Calculated properties

crystal	space group	functional	remark	result
BeBr2	Ibam	r2SCAN and r2SCAN+rVV10	-	high-frequency dielectric constant 3.00; ionic dielectric constant 1.03; optical refractive index 1.73; birefringence 0.104; reflectance R (hν < E_g) 0.072; high-frequency polarizability α_∞ 7.50 Å³ per formula unit
Cs₂NiP₂S₆	P2₁/c	HSE	-	high-frequency dielectric constant 4.12; optical refractive index 2.03; birefringence 0.310; reflectance R (hν < E_g) 0.115; high-frequency polarizability α_∞ 34.6 Å³ per formula unit
β-BaHfO₈P₂	-	r²SCAN	has imaginary modes	high-frequency dielectric constant 2.85; optical refractive index 1.69; birefringence 0.001; reflectance R (hν < E_g) 0.066; high-frequency polarizability α_∞ 16.4 Å³ per formula unit; highest LO frequency of the IR-active modes 1212 cm^-1
LiO₄PSr	P6₁	HSE	-	high-frequency dielectric constant 2.56; optical refractive index 1.60; birefringence 0.008; reflectance R (hν < E_g) 0.053; high-frequency polarizability α_∞ 7.23 Å³ per formula unit